Simulation summary

With PBE, we obtain for GeRu₄Si₃ (space group P2₁, monoclinic) a volume per atom of 14 A^3/atom.